Calculated properties

## tetragonal Fe6Pt3PdNi2 (P4/mmm, No. 123)
DFT-LDA results
E_f: -0.04 eV atom⁻¹

## tetragonal Pt3Al (P4/mbm, No. 127), Pb dopant on an Al site, 1/8 substitution
DFT (PBEsol) results
density of states within about 0.4 eV of the Fermi energy: 0.548 states/eV per atom

## La3Pt2CuIn3 (P-62m)
SevenNet-l3i5 (machine-learned potential) results
remark: without LO-TO splitting
highest phonon wavenumber at q = 0 (without LO–TO splitting): 134 cm⁻¹

## orthorhombic La2Au3Cu (Pmm2, No. 25), neutral Cu vacancy, 24-atom supercell
r2SCAN+SOC results
density of states within about 0.4 eV of the Fermi energy: 0.673 states/eV per atom

## Pt2AgS3 (P-3m1), neutral S-on-Pt antisite (6-fold site), 36-atom cell
HSE12 results
remark: doubtful
calculated maximum bandgap in the neighbourhood of the Fermi energy: 0.786 eV
calculated highest occupied to lowest unoccupied eigenvalue gap: 0.786 eV

## rhombohedral MgY4AuZn2 (R-3m, No. 166), neutral Mg vacancy, 32-atom supercell, elemental reference states
r2SCAN+SOC results
remark: doubtful: it includes the strain energy of another functional's geometry
defect formation energy: 1.20 eV

## Ti2VAu (Ama2)
N12 results
density of states within about 0.4 eV of the Fermi energy: 1.082 states/eV per atom

## AgCu2, (11-20)-oriented slab, ~8 Å slab cut parallel to {211} of the cubic parent structure, with Rh occupying the outermost Ag sites
DFT (PBEsol) results
average nearest-neighbor distance: 2.523 Å
thickness excluding van der Waals radii: 7.277 Å
substituent–host NN distance in the slab: 2.482 Å

## monoclinic ordered Sb2S1.5Te1.5 (P2/m, No. 10), freestanding sheet, 3 layers thick
HSE06+D3(BJ) results
remark: doubtful: the cells may differ in a second way, such as a distortion that only some of them made, so their differences needn't come from the stated change
electron affinity (EA): 4.77 eV

## cubic HfAg3S4 (P-43m, No. 215), neutral antisite Ag on the Hf sublattice, 32-atom supercell, elemental reference states
vdW-DF2 results
remark: doubtful: it includes the strain energy of another functional's geometry
defect formation energy: 6.37 eV

## (11-20) rhombohedral Hf3NbN4 surface (R-3m, No. 166), 6.3 Å thick film
PET-OMat-S (machine-learned potential) results
surface energy σ: 2.15 J/m^2

## (11-20) rhombohedral KClF2 surface (R-3m, No. 166), 8.6 Å thick film
DFT-LDA results
calculated direct band gap: 3.197 eV

## GeO2 (Pnma), (100) surface, 7.2 Å film
TASK results
valence band maximum below the vacuum level: 6.64 eV

## tetragonal Li2HgBr4 (I-4, No. 82)
HSE06 hybrid DFT results
E_f: -1.25 eV atom⁻¹

## NbRh4Al5 (P4/mmm), (110) surface, 4.2 Å film
HSE06 hybrid DFT results
remark: doubtful: the k-mesh, or the interpolation on it, may be too coarse
work function Φ: 4.55 eV

## wurtzstannite Cu2ZnSiSe4, Cd dopant on a Zn site, 1/4 substitution
r2SCAN+D3(BJ)-ATM results
energy of substitution: 0.19 eV